DFT results

intermetallic Mg$_4$Ag$_4$Zn$_7$Ga [No. 71], middle pair
functional: r²SCAN+SOC
remark: doubtful: it includes the strain energy of another functional's geometry
pair binding energy (negative = bound): 0.012 eV

tin bismuth telluride Sn$_4$BiTe$_5$ [No. 87], I$_\text{Te}$ (next to 1 Bi and 5 Sn), substituted fraction x = 1/15
functional: BEEF-vdW
density of electronic states g(E) within roughly 0.4 eV on either side of the Fermi level: 0.460 states/eV per atom

A15 Mo3Al [Pm-3n], Ti substituting for Mo, 1 in 24
functional: HSE06 hybrid DFT
energy of substitution: -0.43 eV

praseodymium iron silicide PrFeSi [No. 129], (100) facet, film 4.0 angstroms in thickness
functional: DFT (PBEsol)
remark: doubtful
specific surface energy: 1.48 J/m²

scandium zinc germanide ScZn$_2$Ge [No. 123], In$_\text{Ge}$, substituted fraction x = 1/8
functional: r2SCAN meta-GGA
energy of substitution: 0.38 eV

Nb5Co5RuPt [Imm2]
functional: HSE06 hybrid DFT
remark: doubtful: it includes the strain energy of another functional's geometry
ΔE$_{mix}$ vs. Immm Nb$_5$Ru$_6$Pt and Immm Nb$_5$Co$_6$Pt: -391.5 meV atom⁻¹

intermetallic Ca$_4$RhPd$_3$ [No. 123], neutral V$_\text{Pd}$ (site 1 of 3), supercell size: 32 atoms
functional: DFT (PBEsol)
density of electronic states g(E) within roughly 0.4 eV on either side of the Fermi level: 0.382 states/eV per atom

C2 N3 Ti2 W3 [No. 156], S$_\text{C}$ (next to 6 W), substituted fraction x = 1/8
functional: r²SCAN+rVV10
remark: doubtful: it includes the strain energy of another functional's geometry
energy of substitution: 2.64 eV

rubidium zinc phosphide RbZnP [No. 187]
functional: MACE-MPA-0 (machine-learned potential)
B$_0$: 36 GPa

Cd2 Hg1 S1 Se2(11$\bar{2}$0) surface [No. 156], film 8.5 angstroms in thickness
functional: DFT (PBEsol)
specific surface energy: 0.29 J/m²

cubic cesium sodium iron chloride(110) surface, film 7.3 angstroms in thickness
functional: DFT (PBEsol)
E$_{vac}$ − E$_{VBM}$: 6.01 eV

intermetallic MoCr(111) surface [No. 227], film 13.8 angstroms in thickness
functional: mTASK
WF: 3.76 eV

yttrium nitride Y$_4$N$_3$ [No. 139], (100) facet, film 12.2 angstroms in thickness
functional: HSE06 hybrid DFT
density of electronic states g(E) within roughly 0.2 eV on either side of the Fermi level: 0.270 states/eV per atom

S6 Te1 Zn7 [No. 160], neutral V$_\text{S}$ (site 3 of 6), 42-atom supercell, referenced to the pure elements
functional: r2SCAN meta-GGA
defect formation energy: 4.20 eV

sulvanite Cu3VS4 [P-43m]
functional: MACE-MPA-0+D3(BJ) (machine-learned potential)
ΔE$_f$: -0.60 eV atom⁻¹

ruthenium niobium oxide RuNbO$_4$ [No. 109]
functional: r2SCAN meta-GGA
ΔE$_f$: -2.12 eV atom⁻¹

Ca2AlGa7 [C222]
functional: r2SCAN meta-GGA
density of electronic states g(E) within roughly 0.4 eV on either side of the Fermi level: 0.221 states/eV per atom
ΔE$_{mix}$ vs. I4/mmm CaAl$_4$ and I4/mmm CaGa$_4$: -14.93 meV atom⁻¹

intermetallic CaPdAu [No. 12], Cu$_\text{Au}$, substituted fraction x = 1/12
functional: optB88-vdW
density of electronic states g(E) within roughly 0.4 eV on either side of the Fermi level: 0.367 states/eV per atom

ZnSnCSe [I212121]
functional: r2SCAN meta-GGA
density of electronic states g(E) within roughly 0.4 eV on either side of the Fermi level: 0.026 states/eV per atom

intermetallic Cu$_2$Al(001) surface [No. 141], film 22.2 angstroms in thickness
functional: HISS
computed band gap: 0.00 eV

Br1 In1 O4 Sb2 [No. 123], neutral Sb$_\text{In}$, supercell size: 32 atoms
functional: HSE06 hybrid DFT
computed widest gap in the density of states around E$_F$: 1.757 eV
computed HOMO-LUMO energy gap ΔE$_{HL}$: 1.757 eV

lithium osmium chloride Li$_2$OsCl$_6$ [No. 148]
functional: DFT-LDA
density of electronic states g(E) within roughly 0.2 eV on either side of the Fermi level: 0.617 states/eV per atom
spin polarization near E$_F$: -93.98 %
maximum site-projected spin moment: 1.378 μ_B

ZrMoO4 [I41/amd], (110) surface, 7.0 Å film
functional: DFT (PBEsol)
remark: doubtful: two programs disagree under PBEsol
magnetic moment: 0.33 μB per atom

yttrium hafnium zirconium nitride YHf$_2$Zr$_3$N$_6$ [No. 12], (100) facet, film 6.9 angstroms in thickness
functional: SevenNet-l3i5 (machine-learned potential)
specific surface energy: 1.41 J/m²